| Formula | Space group | Theory | Root-mean-square Fermi velocity [10⁵ m/s] | Plasma frequency along a [eV] | Plasma frequency along b [eV] | Plasma frequency along c [eV] |
|---|---|---|---|---|---|---|
| Al7Cu5Hf | Imm2, No. 44 | DFT-r2SCAN | 6.41 | 5.03 | 3.90 | 3.42 |